Computed values

lone tantalum adatom on suspended monolayer 1H-MoS2 with one Mo and three of its coordinating S atoms missing, cut from the upper surface was studied in HSE06+rVV10 on r2SCAN+rVV10 geometries (remark: the same calculation in r2SCAN+rVV10 missed its lab check), where its binding energy (at its deepest site, against the free atom, positive if bound) equals 10.02 eV and its energy relative to an adatom on the pristine sheet (at its deepest site) equals -7.10 eV.
Vacancy-assisted Cu migration in TaC in Fm-3m, cubic (on Ta's site, paired with a vacancy of Ta, rich limits set by the pure elements or spontaneous vacancies, ignoring other compounds) was studied in PBEsol on r2SCAN geometries (remark: the same calculation in r2SCAN missed its lab check; diffusion in real samples may be far faster), where its activation energy of diffusion with equilibrium vacancies (Ta-rich) equals 7.63 eV and its activation energy of diffusion with equilibrium vacancies (C-rich) equals 7.20 eV.
An O atom (bonded to 4 In at 2.09 to 2.40 Å) (the higher in coupling of 2 such) in amorphous In-Zn mixed oxide with a molar In-to-Zn ratio of 5:1 (defect-free, quenched sample 2) was studied in HSE06 on r2SCAN geometries (remark: such values missed their lab check; a learned potential made the glass), where its quadrupole coupling C_Q of ¹⁷O equals 4.95 MHz.
Within r2SCAN+rVV10, wurtzite AlN with In on 16.7% of the cation sites (stress-free, one quasi-random Al40In8N48 cell) is found to have a longitudinal sound speed along c at open circuit of 9.60 km/s.
Mn on Hf's site in monoclinic HfO2 in P21/c (charge 0, spin 3/2, about C1 symmetry, nucleus: O with 1 Mn at 1.84 Å and 2 Hf at 2.09 to 2.15 Å, 1.84 Å from the atom with the most spin) was studied in hybrid DFT (HSE06), where its isotropic ¹⁷O hyperfine coupling a equals 1.28 MHz, its axial ¹⁷O hyperfine coupling b (A∥ = a + 2b) equals 5.12 MHz, its quadrupole coupling eQVzz/h of ¹⁷O equals -5.13 MHz, its field-gradient asymmetry η equals 0.32, its net spin on the atom (in its Voronoi cell) equals 0.009 electrons and its net s spin on the atom (in its PAW sphere) equals -0.001 electrons.
the second transition state in the aqueous cleavage of the Si-O bond of SiH2(OH)-OSiH3 (a cluster model of hydrogen silsesquioxane) by H3PO4 (3 further explicit waters, etchant at 1 mol/L, associative path; at this point: Si-O breaks and H transfer) was studied in B3LYP-D4/C-PCM, where its Si-O distance (bond to the leaving group) equals 1.901 Å and its magnitude of the imaginary frequency equals 462 cm-1.
a freestanding MgO thin film with (110) surfaces and 16 cation layers derived from the Fm-3m rocksalt structure (bare) was studied in r2SCAN+rVV10 (remark: not checked against measurements), where its mean bond length in cation layer 1 (counted from the surface, mean of both faces) equals 2.038 Å, its mean bond length in cation layer 2 (counted from the surface, mean of both faces) equals 2.077 Å, its mean bond length in cation layer 3 (counted from the surface, mean of both faces) equals 2.096 Å, its mean bond length in cation layer 4 (counted from the surface, mean of both faces) equals 2.092 Å, its mean bond length in cation layer 5 (counted from the surface, mean of both faces) equals 2.094 Å and its mean bond length in cation layer 6 (counted from the surface, mean of both faces) equals 2.093 Å.
a slab model of the tetragonal ZrO2 (001) surface (P42/nmc, free-standing, 4 cation layers) (indexed on a 3.6 × 3.6 × 5.2 Å cell, with 2 H2O taken up on each face per 26 Å² cell) was studied in PBEsol on r2SCAN+rVV10 geometries (remark: not checked against measurements), where its energy of the crystal that it was cut from relative to the bulk monoclinic (P21/c) phase equals 78.7 meV per cation.